Simulation summary

Q: What does harmonic transition-state theory on RPBE//rev-vdW-DF2 give for the reaction cyclo[CH(SiH)CHCHCHCH]* → cyclo[CH(Si)CHCHCHCH]* + H* on Si/Ti-terminated C54-TiSi2(131) (axes a < b < c)?
A: The log10 of the forward rate coefficient in s⁻¹ at 200 °C is 10.3, the log10 of the forward rate coefficient in s⁻¹ at 300 °C is 10.9, the log10 of the forward rate coefficient in s⁻¹ at 400 °C is 11.2 and the log10 of the reverse rate constant in s⁻¹ at 300 °C, per site at unit coverages is 10.5.

Task: estimate the harmonic transition-state theory on RPBE//rev-vdW-DF2 result for the reaction CH2C(C)CH* → CH2CC* + CH* on Al/Ru-terminated RuAl(110).
Answer: log10 of the forward rate coefficient in s⁻¹ at 200 °C 8.6, log10 of the forward rate coefficient in s⁻¹ at 300 °C 9.5, log10 of the forward rate coefficient in s⁻¹ at 400 °C 10.0 and log10 of the reverse rate constant in s⁻¹ at 300 °C, per site at unit coverages 3.5

Task: estimate the harmonic transition-state theory on rev-vdW-DF2 result for the reaction MoI4* → MoI3* + I* on Mo(110) precovered with 10.7 NH per nm² (1.12 nm² cell) (remark: this method missed its lab check on clean surfaces' barriers; the layer rearranges into a higher form than its reference, and a lower one may exist; the barrier may be far too high, as the path may not begin at the reactant's lowest pose; may be too fast, as any rise to the separated fragments isn't counted).
Answer: log10 of the forward rate coefficient in s⁻¹ at 200 °C 7.8, log10 of the forward rate coefficient in s⁻¹ at 300 °C 8.7 and log10 of the forward rate coefficient in s⁻¹ at 400 °C 9.4

Q: What does harmonic transition-state theory on optB88-vdW//rev-vdW-DF2 give for the reaction Ir(CH2CHCH2)3* → Ir(CH2CHCH2)2(CH2CCH2)* + H* on Ir(111) precovered with 7.4 O per nm² (1.61 nm² cell) (remark: the same calculation in rev-vdW-DF2 missed its lab check on clean surfaces' barriers; the barrier may be far too high, as the path may not begin at the reactant's lowest pose; may be too fast, as any rise to the separated fragments isn't counted)?
A: The log10 of the forward rate coefficient in s⁻¹ at 200 °C is 5.6, the log10 of the forward rate coefficient in s⁻¹ at 300 °C is 7.0 and the log10 of the forward rate coefficient in s⁻¹ at 400 °C is 7.9.

Task: estimate the harmonic transition-state theory on r2SCAN+rVV10//rev-vdW-DF2 result for SiF$_3$CH$_3$* → SiF$_2$CH$_3$* + F* on the Ni/Si-terminated NiSi(010) surface (lattice parameters b < a < c) (remark: the same calculation in rev-vdW-DF2 missed its lab check on barriers).
Answer: log10 of the forward rate coefficient in s⁻¹ at 200 °C 4.2, log10 of the forward rate coefficient in s⁻¹ at 300 °C 5.5, log10 of the forward rate coefficient in s⁻¹ at 400 °C 6.4, log10 of the reverse rate constant in s⁻¹ at 300 °C, per site at unit coverages -0.7 and log10 of the reaction probability per gas-surface collision at 300 °C -7.3

Task: estimate the harmonic transition-state theory on r2SCAN+rVV10//rev-vdW-DF2 result for the reaction SiBr3* → SiBr2* + Br* on Sc/Si-terminated ScSi(010) (axes c < a < b) (remark: the same calculation in rev-vdW-DF2 missed its lab check on barriers; further bonds break past the saddle).
Answer: log10 of the forward rate coefficient in s⁻¹ at 200 °C 12.0, log10 of the forward rate coefficient in s⁻¹ at 300 °C 12.0, log10 of the forward rate coefficient in s⁻¹ at 400 °C 12.1 and log10 of the reverse rate constant in s⁻¹ at 300 °C, per site at unit coverages -0.7

Q: What does harmonic transition-state theory on r2SCAN+rVV10//rev-vdW-DF2 give for Ru(acac)3* → Ru(acac)2* + acac* on Si-precovered Ru(0001) (12.6 Si/nm²) (1.59 nm² cell, acac: acetylacetonate) (remark: the same calculation in rev-vdW-DF2 missed its lab check on clean surfaces' barriers; the surface itself rearranges; an adsorbed state may be short-lived; the layer has a lower arrangement that the search missed; the search may have missed a lower arrangement of the layer; the path may rise further; only an estimate, as no saddle converged; may be too fast, as any rise to the separated fragments isn't counted)?
A: The log10 of the forward rate coefficient in s⁻¹ at 200 °C is 5.6, the log10 of the forward rate coefficient in s⁻¹ at 300 °C is 6.7 and the log10 of the forward rate coefficient in s⁻¹ at 400 °C is 7.5.

Task: estimate the harmonic transition-state theory on r2SCAN+rVV10//rev-vdW-DF2 result for dissociation of adsorbed Zr(C$_2$H$_4$)Br$_3$ into adsorbed ZrBr$_3$ and C$_2$H$_4$ on the Al-terminated (110) surface of D0₂₃ ZrAl$_3$ (remark: the same calculation in rev-vdW-DF2 missed its lab check on barriers).
Answer: log10 of the forward rate coefficient in s⁻¹ at 200 °C 2.3, log10 of the forward rate coefficient in s⁻¹ at 300 °C 4.3, log10 of the forward rate coefficient in s⁻¹ at 400 °C 5.6 and log10 of the reverse rate constant in s⁻¹ at 300 °C, per site at unit coverages 9.4